Calculated properties

We ran harmonic transition-state theory on RPBE//rev-vdW-DF2 on the reaction Rh(MeCp)(chd)* → Rh(chd)* + (MeCp)* on Rh(211) precovered with 7.3 CO per nm² (1.78 nm² cell, chd: 1,3-cyclohexadiene) (remark: may be too fast, as any rise to the separated fragments isn't counted; the reactant is unbound in this method, so this means little) and found that its log10 of the forward rate coefficient in s⁻¹ at 200 °C is -3.2, its log10 of the forward rate coefficient in s⁻¹ at 300 °C is -0.5 and its log10 of the forward rate coefficient in s⁻¹ at 400 °C is 1.5.